Calculated properties

Task: estimate the PBEsol result for Y2Sb (P4/nmm).
Answer: c33 156.2 GPa, c44 34.74 GPa, Poisson's ratio (Hill) 0.256, polycrystalline longitudinal sound velocity 4.425 km s⁻¹, polycrystalline transverse sound velocity 2.533 km s⁻¹ and Debye characteristic temperature from elastic data 278.6 K

Q: What does r2SCAN give for trigonal barium metatantalate (P-31m, trigonal)?
A: The c33 is 95.56 GPa, the c44 is 31.51 GPa, the Poisson's ratio (Hill) is 0.321, the polycrystalline longitudinal sound velocity is 4.639 km s⁻¹, the polycrystalline transverse sound velocity is 2.381 km s⁻¹ and the Debye characteristic temperature from elastic data is 317.2 K.